Task: estimate the r²SCAN result for the (130) surface of Zr4SiC2 in Cmcm.
Answer: work function 3.8 eV

Q: What does r²SCAN give for Sn₂Zn₂Ba (110) in P4/nmm?
A: The work function is 3.6 eV.